Calculated properties

We ran r2SCAN meta-GGA on the (010) facet of LuZr₂NiPt₂Sn₂Bi [C222₁] (NSP calculation) and found that its surface energy γ is 1.58 J m-2. We ran r2SCAN meta-GGA on the (101̄4) facet of yttrium bismuth antimonide (Y₂BiSb) [R3̄m] and found that its surface energy γ is 0.57 J m-2. When the (011̄2) facet of NASICON-type NaSn₂(PO₄)₃ [R3̄] is calculated with r2SCAN meta-GGA (remark: may be polar), the surface energy γ is 1.40 J m-2. We ran r2SCAN+rVV10 on the (100) facet of magnesium zinc chloride (MgZn₂Cl₆) [I2₁2₁2₁] and found that its surface energy γ is 0.38 J m-2. We ran r2SCAN meta-GGA on the (001) surface of Ca3Mg21Mn4O32 [Cmmm] and found that its surface energy γ is 0.90 J m-2. When the (112̄0) facet of Ti-Ir-Al compound Ti₂Ir₃Al [P3̄m1] is calculated with r2SCAN meta-GGA, the surface energy γ is 1.52 J m-2. We ran r2SCAN+rVV10 on the (102) surface of SbTe5 [P2/m] and found that its surface energy γ is 0.38 J m-2. We ran r2SCAN meta-GGA on the (110) surface of IrPtCu2Be4 [I4/mmm] and found that its surface energy γ is 1.97 J m-2. When the (311) surface of CaSc2O4 [Fd-3m] is calculated with DFT (PBEsol), the surface energy γ is 1.28 J m-2. When the (12̄4) facet of Cu₆Ga₆Te₅Se₇ [P1] is calculated with r2SCAN+rVV10, the surface energy γ is 0.57 J m-2. We ran r2SCAN meta-GGA on the (121) facet of alpha-bismuth orthoniobate and found that its surface energy γ is 0.72 J m-2. We ran r2SCAN meta-GGA on the (101) surface of AlSF [P42/mmc] and found that its surface energy γ is 0.78 J m-2. When the (112̄0) facet of V₃Te₃I [P3m1] is calculated with r2SCAN+D4, the surface energy γ is 0.77 J m-2. We ran r2SCAN meta-GGA on the (10-10) surface of CoNi5Ge3 [P63/mcm] and found that its surface energy γ is 1.47 J m-2. We ran r2SCAN meta-GGA on the (110) facet of magnesium germanium diphosphide [I4̄2d] and found that its surface energy γ is 0.82 J m-2. We ran r2SCAN meta-GGA on the (001) facet of rhodium platinum germanide (RhPt₆Ge) [Amm2] and found that its surface energy γ is 1.32 J m-2. We ran r2SCAN meta-GGA on the (011̄2) facet of Li₃Sb(OH)₆Cl₂ [R3̄m] and found that its surface energy γ is 0.34 J m-2. When the (100) facet of Ti-V-Mn compound TiV₂Mn₂ [I4/mmm] is calculated with r2SCAN meta-GGA, the surface energy γ is 2.18 J m-2. We ran r2SCAN meta-GGA on the (114) facet of actinium tantalum oxide (AcTaO₄) [I4₁/a] and found that its surface energy γ is 0.96 J m-2. When the (100) facet of titanium germanide (Ti₃Ge) [I4/mmm] is calculated with r2SCAN meta-GGA, the surface energy γ is 1.80 J m-2. We ran r2SCAN+rVV10 on the (102) surface of Li12InAl3Sb8 [P-4] and found that its surface energy γ is 0.61 J m-2. We ran r2SCAN meta-GGA on the (011̄8) facet of zinc beryllium telluride (ZnBeTe₂) [R3m] and found that its surface energy γ is 0.35 J m-2. We ran r2SCAN+U on the (112̄) facet of monoclinic tungsten(IV) oxide [P2₁/c] and found that its surface energy γ is 1.91 J m-2. When the (11-1) surface of Ag3As2O7 [C2/c] is calculated with r2SCAN meta-GGA, the surface energy γ is 0.36 J m-2.